Calculated properties

PBE run on Ga2NAs (space group P3m1) finished: density of states within about 0.2 eV of the Fermi energy = 0.135 states/eV per atom
MACE-MPA-0 (machine-learned potential) run on WMo2GeSi5 (space group Cm, monoclinic), -3.6% [010] uniaxial strain finished: mean atomic volume = 13.5 Å³ per atom
SevenNet-0 (machine-learned potential) run on GeHfO2S (space group P4/mmm, tetragonal) finished: enthalpy of formation = -1.71 eV per atom
GFN1-xTB (tight binding) run on ordered Sn0.2Si0.8C (space group P3m1, trigonal) finished: computed minimum direct band gap = 2.641 eV
PBE run on LuAlN2 (space group P4/mmm), on the lattice of ScAlN2 finished: C33 = 580.8 GPa, C44 = 189.5 GPa
PBE run on SrPbNb2O6 (space group P4/mmm) finished: mean atomic volume = 13.5 Å³ per atom
PET-MAD-S 1.6+D3(BJ) (machine-learned potential) run on Sn2SiGeO8 (space group Pmmm), +1% uniaxial strain along [100], other dimensions held finished: strain energy per atom = 1.561 meV/atom, axial stress under uniaxial loading (tensile positive) = 4.770 GPa
PBE run on ordered In0.75Ga0.25Sb (space group Cm, monoclinic), (001)-plane biaxial strain: -1.5% finished: lattice constant a = 15.09 angstrom, unit-cell parameter b = 4.559 angstrom, c lattice constant = 8.077 angstrom, D_calc = 5.460 g/cm^3, average distance from each atom to its closest neighbor = 2.769 angstrom, d_min(Sb–first shell) = 2.678 angstrom